Calculated properties

W (110), bare, reaction Hf(NEtMe)4 → Hf(NEtMe)3* + NEtMe* (Hf(NEtMe)4 = tetrakis(ethylmethylamido)hafnium) at a full inhibitor layer of 3-hexyne (bound by hexyne → C6H9* + ½ H2; 3.4 per nm²), less one molecule per cell,, 1.48 nm² slab cell, gas phase at 10 Pa
functional: transition-state theory on r2SCAN+rVV10
remark: not checked against measurements; from a constrained structure, not a true saddle; with estimated vibrations
log10 of the prefactor of the reaction from the adsorbed state in s⁻¹ (250 °C): 9.6
log10 of the rate constant of the reaction from the adsorbed state in s⁻¹ (250 °C): -34.7

Cu (111), bare, reaction Hf(NEtMe)4 → Hf(NEtMe)3* + NEtMe* (Hf(NEtMe)4 = tetrakis(ethylmethylamido)hafnium) at a full inhibitor layer of butanethiol (bound by BuSH → C4H9S* + ½ H2; 6.1 per nm²), less one molecule per cell,, 1.48 nm² slab cell, gas phase at 10 Pa
functional: transition-state theory on r2SCAN+rVV10
remark: not checked against measurements; a surface atom is drawn up, over an unknown barrier; from a constrained structure, not a true saddle; with estimated vibrations
log10 of the prefactor of the reaction from the adsorbed state in s⁻¹ (250 °C): 10.9
log10 of the rate constant of the reaction from the adsorbed state in s⁻¹ (250 °C): -26.3

hydroxylated m-ZrO₂(1̄11), bridging OH coverage 4.5 nm⁻², reaction Ru(tmm)(CO)3 → Ru(tmm)(CO)2* + CO (Ru(tmm)(CO)3 = tricarbonyl(trimethylenemethane)ruthenium) at a full inhibitor layer of butylphosphonic acid (bound by BuPO3H2 + OH* → PC4H10O3* + H2O; 4.5 per nm²), less one molecule per cell,, 1.33 nm² slab cell, gas phase at 10 Pa
functional: transition-state theory on r2SCAN+rVV10
remark: not checked against measurements; a surface atom is drawn up, over an unknown barrier; from a constrained structure, not a true saddle; the reference layer relaxed to a lower form; with estimated vibrations
log10 of the prefactor of the reaction from the adsorbed state in s⁻¹ (250 °C): 12.9
log10 of the rate constant of the reaction from the adsorbed state in s⁻¹ (250 °C): -47.5

clean TiN(100), reaction [C2H6N]* + RuCp2 → C5H5* + [C2H6N]Ru(C5H5) (RuCp2 = bis(cyclopentadienyl)ruthenium) at a full inhibitor layer of bis(dimethylamino)dimethylsilane (bound by SiMe2(NMe2)2 → SiC4H12N* + C2H6N*; 1.1 per nm²), less one molecule per cell,, 1.78 nm² slab cell, gas phase at 10 Pa
functional: transition-state theory on r2SCAN+rVV10
remark: not checked against measurements; from a constrained structure, not a true saddle; with estimated vibrations
log10 of the prefactor of the reaction from the adsorbed state in s⁻¹ (250 °C): 12.8
log10 of the rate constant of the reaction from the adsorbed state in s⁻¹ (250 °C): -27.5